With r²SCAN, we obtain for H_i in amorphous InGaZnO4 with a low mass density of 5.24 g/cm³ (two H–Zn bonds (1.71 Å, 1.75 Å), first O neighbour of H at 2.88 Å, defect in the -1 charge state) (remark: a learned potential made the glass; this method's wavenumbers just missed their lab check) a highest harmonic vibrational frequency of H of 1396 cm⁻¹ and a net Bader charge of H of -0.44 e.